First-principles data

| Compound | Space group | System | Theory | Remark | Result |
|---|---|---|---|---|---|
| NbSe2Br2 | C2/m | electrons | HSE06 + SOC | - | S (300 K, doping 1e+18 cm⁻³) -683 μV/K; S (300 K, doping 1e+19 cm⁻³) -484 μV/K; S (300 K, doping 1e+20 cm⁻³) -287 μV/K; S (300 K, doping 1e+21 cm⁻³) -95 μV/K |
| Ba2In2O5 | Pmm2 | - | r2SCAN | signs depend on the cell's orientation | clamped-ion electro-optic coefficient r23 0.57 pm/V; clamped-ion electro-optic coefficient r42 0.64 pm/V; clamped-ion electro-optic coefficient r33 -0.02 pm/V; clamped-ion electro-optic coefficient r13 1.01 pm/V; clamped-ion electro-optic coefficient r51 1.11 pm/V |